Calculated properties

W native oxide, modeled as a-WO$_3$ with 4.1 OH/nm², reaction [C4H12NSi]H* + MoO2Cl2 → [C4H12NSi]MoO2Cl* + HCl at a full inhibitor layer of bis(dimethylamino)dimethylsilane (bound by SiMe2(NMe2)2 + 2 H* → SiC4H13N* + C2H7N; 2.0 per nm²), 1.46 nm² cell, gas at 10 Pa
functional: transition-state theory on r2SCAN+rVV10
remark: not checked against measurements; a product has no bond to the surface, and might desorb; one patch of a glass that a learned potential made; other bonds change too; the reference layer relaxed to a lower form; with estimated vibrations
Arrhenius activation energy for product desorption into the gas phase at 400 °C: 0.37 eV
log10 of the prefactor of desorption of the gaseous product in s⁻¹ at 400 °C: 15.5
log10 of the first-order rate constant for desorption of the gaseous product in s⁻¹ at 400 °C: 12.7

gas-phase dissociative ionization e⁻ + Nb(NtBu)Br → Nb(NtBu)⁺ + Br + 2 e⁻
functional: PBE0-D3(BJ)//ωB97X-D3(BJ)
remark: not checked against measurements
reaction threshold energy from thermochemistry at 0 K: 10.51 eV

atomic Cl adsorbed on Ge(100)-(2×1), with one Cl on each dimer atom, coverage 0.78 per nm²
functional: r2SCAN+rVV10
remark: a self-trapped state could be lower; the gap nearly closes, so it's sensitive to the cell and method; a bond of the surface opens
Bader net charge on the adsorbed molecule or its fragments: -0.50 e
vacuum-level change caused by the adsorbate: 0.15 eV
absolute value of the Hirshfeld magnetic moment on the adsorbate: 0.00 μB

adsorbate-free Ru (0001) facet, C atom (bonded to 3 H and Si; one of 3 alike) of intact adsorbed SiMe3(NMe2), coverage 0.99 per nm²
functional: PBEsol ΔSCF on r2SCAN+rVV10 geometries
remark: not checked against measurements; the hole is probably overscreened in this small cell; a charge-transfer final state, so the main line may lie higher
C 1s BE shift from C attached to 3 H and one Si in TMSDMA vapor, after addition of the adsorbate-free substrate's work function: 0.47 eV

one Hf atom on free-standing monolayer GaS with one S vacancy in the upper face, at the transition state for passing through
functional: r2SCAN+rVV10
energy penalty for distorting the sheet: 2.35 eV

amorphous In-Ga-Zn oxide (In:Ga:Zn = 10:1:1), O atom (bonded to 1 In, 1 Ga and 1 Zn at 1.86 to 2.07 Å), defect-free, quenched sample 4
functional: r2SCAN with semicore states
remark: such values missed their lab check; a learned potential made the glass
electric quadrupole coupling constant C_Q of the O-17 nucleus: 5.54 MHz

*TaI5 + *AlCl3 → *AlCl3I + *TaI4 on Al-terminated Al3Ta(110)
functional: harmonic transition-state theory on r2SCAN+rVV10//rev-vdW-DF2
remark: the same calculation in rev-vdW-DF2 missed its lab check on barriers; close to its periodic image, so may depend on the cell's size; further bonds break past the saddle
log10 of the forward rate constant in site⁻¹ s⁻¹ at 200 °C and unit coverages: 4.7
log10 of the forward rate constant in site⁻¹ s⁻¹ at 300 °C and unit coverages: 6.0
log10 of the forward rate constant in site⁻¹ s⁻¹ at 400 °C and unit coverages: 6.9
log10 of the backward rate constant in site⁻¹ s⁻¹ at 300 °C and unit coverages: 4.0

Cl2 adsorbed on Si0.5Ge0.5(100)-(2×1), with one Cl on each dimer atom, coverage 0.82 per nm², intact
functional: r2SCAN+rVV10
remark: one random arrangement of the alloy; at best metastable, as a reacted form is lower in r2SCAN+rVV10
Bader net charge on the adsorbed molecule or its fragments: -0.03 e
vacuum-level change caused by the adsorbate: 0.10 eV

amorphous SiO$_2$ with 4.1 OH/nm², reaction Hthd → thd* + H* (by O-H scission, opening one of the surface's Si-O bonds; Hthd = 2,2,6,6-tetramethyl-3,5-heptanedione (enol)), 1.45 nm² cell
functional: rev-vdW-DF2//r2SCAN+rVV10
remark: r2SCAN+rVV10 missed its lab check on barriers; one patch of a glass that a learned potential made; the slab has a lower form
reaction barrier from the adsorbed state: 1.42 eV
TS energy relative to separated reactants: 0.26 eV

cubic boron phosphide, Hf on the B site, charge +1, Hf relaxed off the site, no free-carrier scattering, 1e20 defects/cm³
functional: r2SCAN + T-matrix and Boltzmann transport
remark: this method missed its lab check on dopants that give free carriers
lattice thermal conductivity κ$_L$ at room temperature for a boundary mean free path of 20 nm: 23.4 W m-1 K-1
lattice thermal conductivity κ$_L$ at room temperature for a boundary mean free path of 100 nm: 45.0 W m-1 K-1
lattice thermal conductivity κ$_L$ at room temperature for a boundary mean free path of 1000 nm: 63.4 W m-1 K-1

amorphous phase of InGaZnO$_4$ (3 K/ps quench), O atom (bonded to 1 In, 1 Ga and 2 Zn; 3.64 Å from the defect) at interstitial H (charge +1; as a hydroxyl; nearest metals Ga at 2.3 Å, In at 2.5 Å, In at 2.8 Å, In at 3.1 Å and Zn at 3.2 Å)
functional: r²SCAN
remark: such values missed their lab check; a learned potential made the glass; the sign means little, as η is near 1
electric quadrupole coupling constant C_Q of the O-17 nucleus: -2.93 MHz
asymmetry η$_Q$ of the quadrupole coupling tensor: 0.97

gas-phase ligand-exchange reaction MoOCl$_4$ + BH$_3$ → MoH(O)Cl$_3$ + BH$_2$Cl
functional: r2SCAN-D4 on a saddle from the learned potential OrbMol-v2
remark: not checked against measurements; DFT didn't confirm this saddle
transition-state energy without ZPE or thermal corrections vs. the free reactants (singlet route, step 2 of 2): -57.2 kJ/mol

ZnF2(110), reaction Zn* + F* + SiI4(g) → ZnI* + SiFI3(g) at a top Zn atom (originally bonded to 5 F), 1.65 nm² cell
functional: RPBE//r2SCAN+rVV10
remark: not checked against measurements
reaction energy of the ligand's uptake: -0.68 eV

fluorinated bixbyite In2O3(111), with 10.1 F per nm²
functional: r2SCAN+rVV10
remark: one of several forms of this termination; this level lies at the slab's back; a thin slab's edges, which may be those of its other face
E$_V$ relative to E$_{vac}$: -7.66 eV

silicon (Fd$\bar{3}$m, cubic), ordered alloy formed by replacing 1 out of every 16 Si atoms with C, neutral Si15C cell of symmetry F-43m, in tension along [111], other stresses relaxed
functional: r²SCAN
stored elastic energy at 1% elongation: 1.2 meV atom⁻¹
stored elastic energy at 2.5% elongation: 7.2 meV atom⁻¹
stored elastic energy at 5% elongation: 27.9 meV atom⁻¹
stored elastic energy at 7.5% elongation: 60.1 meV atom⁻¹
stored elastic energy at 8.8% elongation: 79.6 meV atom⁻¹
stored elastic energy at 10% elongation: 100.6 meV atom⁻¹

gallium nitride, Sb on the N site, net spin 1 μB at charge +1 and 0 μB at charge 0
functional: DD-r2SCAN
generalised configuration coordinate offset ΔQ between the +1 and 0 charge states: 1.46 amu^½ Å
maximum ionic displacement between the +1 and 0 charge states: 0.09 angstrom

non-crystalline In–Ga–Zn oxide with [In]:[Ga]:[Zn] = 5:1:6, Zn atom (neighbours O at 1.94, 1.96, 2.01 and 2.03 Å; H at 1.80 Å; nearest metal Zn at 2.85 Å; 1.8 Å from the defect) at interstitial H (charge 0; as H on metal; nearest metals Zn at 1.8 Å, Zn at 1.8 Å, In at 2.1 Å, Zn at 2.9 Å and In at 3.5 Å)
functional: r²SCAN
remark: a learned potential made the glass; the structure isn't a minimum in HSE06; the isotropic part lacks core polarization; this form is never the stable one in HSE06
isotropic ⁶⁷Zn hyperfine coupling constant: -41.3 MHz
smallest-magnitude principal value of the ⁶⁷Zn hyperfine tensor: -30.3 MHz
⁶⁷Zn hyperfine coupling A$_{yy}$ (intermediate-magnitude principal value): -38.9 MHz
principal ⁶⁷Zn HFCC (largest in magnitude): -54.6 MHz

titanium carbide (Fm$\bar{3}$m, cubic), slip by 1/2[1$\bar{1}$0] on the (111) plane
functional: r²SCAN
remark: not checked against measurements
unstable stacking-fault energy, also relaxed sideways: 2934 mJ/m²
fractional slip displacement at the energy maximum, with lateral as well as normal relaxation: 0.5

hafnium oxide (Pca2$_1$, orthorhombic), Al on the Hf site, charge +1, spin 1, about C1 symmetry, nucleus: O with 1 Al at 1.95 Å and 2 Hf at 2.05 to 2.20 Å, 2.42 Å from the atom with the most spin
functional: HSE06
remark: a lower, rearranged state exists; the electron may be partly the host's own
¹⁷O A-tensor eigenvalue of smallest magnitude: -1.69 MHz
¹⁷O principal hyperfine coupling constant (middle by magnitude): -10.1 MHz
¹⁷O principal hyperfine coupling constant (largest in magnitude): -34.0 MHz
core-polarization contribution to the ¹⁷O isotropic hyperfine coupling constant: 11.2 MHz

TiN(001)/monoclinic HfO$_2$(010)/TiN(001) capacitor with excess oxygen (3.7 atoms/nm²), N atom (bonded to 1 N at 1.32 Å and 3 Ti at 1.93 to 2.00 Å; 2.5 Å from the defect's centre; 0.3 Å into the electrode from the electrode's outer plane) at interstitial O (2.3 Å into the electrode from the electrode's outer plane) in a stack
functional: PBEsol ΔSCF on r2SCAN geometries
remark: atoms' shifts narrowly missed their lab check; one small model of the interface; includes a wider rearrangement of the stack; atoms move off their sites
E$_B$(N 1s) relative to E$_F$, calibrated to one measured peak: 397.86 eV
N 1s binding energy shift with respect to the average peak position within the electrode without the defect: 0.49 eV
initial-state part of ΔE$_B$(N 1s) w.r.t. the mean E$_B$ of interior electrode sites with the defect absent: 0.17 eV
screening term of ΔBE(N 1s) vs. avg. BE inside the electrode without the defect: 0.32 eV

gas-phase H$_2$O activation by MoCl$_4$ through oxidative addition to yield MoH(OH)Cl$_4$
functional: transition-state theory with Eckart tunneling on PW6B95-D3(BJ)//ωB97X-D3(BJ)
remark: the same calculation in ωB97M-V missed its lab check on rates; needs a change of spin, so may be far slower; may be far slower at low pressure
log10 k (k in cm³ molecule⁻¹ s⁻¹, 100 °C, singlet path, high-pressure limit): -42.7
log10 k (k in cm³ molecule⁻¹ s⁻¹, 200 °C, singlet path, high-pressure limit): -36.5
log10 k (k in cm³ molecule⁻¹ s⁻¹, 300 °C, singlet path, high-pressure limit): -32.5
log10 k (k in cm³ molecule⁻¹ s⁻¹, 400 °C, singlet path, high-pressure limit): -29.6

bare (110) face of tungsten, reaction [S]* + SiH2I2 → I* + [S]SiH2I* at a full inhibitor layer of butanethiol (bound by BuSH → C4H9* + S* + ½ H2; 2.7 per nm²), 1.48 nm² cell
functional: rev-vdW-DF2//r2SCAN+rVV10
remark: not checked against measurements
TS energy relative to separated reactants: -0.03 eV
reaction barrier from the adsorbed state: 0.52 eV
energy change of reaction from isolated reactants to adsorbed products: -0.38 eV
overall reaction energy, separated reactants to separated products: 3.24 eV

bare α-Al2O3(0001), F atom (in F5Mo; bonded to Mo, and to Al of the surface; one of 3 alike) of the adsorbed product of the step MoF6 → MoF5* + F*, coverage 0.73 per nm²
functional: r2SCAN on r2SCAN+rVV10 geometries
remark: the product may have lower forms; less sure, as electrons probably drifted into a level that the hole pulls down
Bader charge of F with the core hole (hole charge included): -0.02 e
extra electrons in the adsorbate's Bader volumes with the core hole relative to the ground state (overestimate of charge transfer): 0.30

F⁻-induced Si–H bond scission in the SiGe model cluster SiH$_2$(GeH$_3$)–H in water, 3 further explicit waters, etchant at 1 mol/L, associative path
functional: B3LYP-D4/C-PCM
remark: this method missed its lab check
Gibbs free energy increase at 25 °C between the two points that define the ωB97M-V barrier: 125.6 kJ/mol